Computed values

compound, space group, case, method, result
Zr4Ag, I4/m, "(101) surface, 7.1 Å film", PBEsol, work function 3.4 eV
tetragonal intermetallic TaW₆Al, P4/mmm, -, PBEsol, density of states within about 0.4 eV of the Fermi level 0.695 states/eV per atom
orthorhombic cadmium magnesium zinc oxide CdMgZnO₃, Cmc2₁, -, PBEsol, mean distance from Mg to its 4 nearest neighbours 1.979 Å
ZrNi2Si2, I4/mmm, "Nb substituting for Zr, 1 in 5", optPBE-vdW, density of states within about 0.4 eV of the Fermi level 0.610 states/eV per atom
triclinic In₅Sb₃SnTe, P1, "Mg_In (site 5 of 5), 1 in 15", r2SCAN, substitution energy -0.1 eV
orthorhombic intermetallic MoIr₂Rh, Cmcm, "Ni_Rh, 1 in 8", r2SCAN, substitution energy 0.5 eV
(110) cubic copper gallium germanide CuGaGe surface, F4̄3m, 10.2 Å film, PBEsol, work function 4.6 eV
monoclinic SSeZr, P2/m, "two-dimensional structure, 1 layer", vdW-DF, ionization energy 5.9 eV
InGaS3, Cc, -, PET-OMat-S+D3(BJ) (machine-learned potential), elastic Debye temperature 251.8 K
(100) tetragonal rubidium magnesium antimonide RbMgSb surface, P4/nmm, 17.0 Å film, HSE06, mean distance to the nearest neighbour 3.139 Å; distance between the film's outermost nuclei 14.99 Å; shortest distance between two atoms 2.767 Å
trigonal titanium silver fluoride TiAg₂F₈, P3̄m1, -, PBEsol, formation energy -2.1 eV/atom
tetragonal yttrium nickel copper silicide YNiCuSi₂, I4̄m2, -, PET-OMat-S (machine-learned potential), volume 15 Å³/atom